DFT results

r2SCAN+rVV10 predicts that the etch step (*N)2(*NH)Si(OH) + H2O(g) + H2O(g) → (*N)(*NH)Si(OH)2 + *NH + H2O(g) (H2O breaking the Si-N back bond (to *N), with a second H2O as the proton's relay) on NH2/NH-terminated β-Si3N4(0001) (6.0 NH2/nm², 6.0 NH/nm²) (1.50 nm² surface cell) (remark: not checked against measurements; a better way to the gas may need less) has an E_des of the gaseous product of 0.35 eV.